At the r²SCAN+rVV10 level, the reaction C6H11O* + H2 → C6H12O + H* at a full inhibitor layer of 3-hexyne (bound by hexyne + H* → C6H11*; 3.0 per nm²) on hydroxylated m-ZrO$_{2}$($\bar{1}$11), bridging OH coverage 4.5 nm⁻² (1.33 nm² of surface per supercell) shows a r(H–Zr) for the bond formed, product structure of 2.00 angstrom.